Computed values

rVV10 gives WCr3O12 (Pm) an E_f of -1.8 eV/atom.
GGA-PBEsol predicts that Ti₃BaO₆ (R32, #155) has an E_f of -2.9 eV/atom.